## β-Si$_3$N$_4$(0001) at surface densities of 6.0 Cl nm⁻² and 6.0 NH nm⁻², etch step (*N)2SiCl2 + HCl(g) → (*N)SiCl3 + *NH (HCl breaking the Si-N back bond; once the site has reacted with 1 HCl; the site also has a dative bond to *NH2), computational cell spanning 1.50 nm² in the surface plane
r2SCAN+rVV10 results
remark: this method missed its lab check on barriers; a barrierless path may exist; a higher saddle may lie on the way; includes the relief of any strain from the step before; other bonds change too; the saddle covers only a later part of the step; the saddle covers only part of the step
backward barrier: 3.44 eV

## isolated slab with 6 metal-atom layers built from bulk ferroelectric Pca21 Hf$_{0.5}$Zr$_{0.5}$O$_2$ in the (001) orientation, polar axis c, Hf and Zr in alternating planes, 1×2 cell, with 2 OH⁻ on the positive face and 2 H⁺ on the negative face, doped with 1 Ca for Hf and 1 O vacancy per 53 Å² cell, dopants in the outermost cation layer at the positive face
r2SCAN+rVV10 results
remark: not checked against measurements; includes a lasting rearrangement of the host; sensitive to the arrangement of H; the k-mesh can miss a band edge
ionisation energy E$_I$ on the P+ side: 7.27 eV
VBM depth below the vacuum level of the negative polar face: 5.47 eV
P+ surface electron affinity: 3.48 eV
electron affinity (EA) on the face with negative polarisation charge: 1.68 eV
theoretical bandgap energy (counting any surface states): 3.79 eV